Calculated properties

With r2SCAN meta-GGA, we obtain for Sr(OCN)2 (Fdd2, #43) an E_f of -1.26 eV per atom.
Calculations on Li5Al6H4 (R-3m) with r²SCAN+rVV10 yield an E_f of -0.24 eV per atom.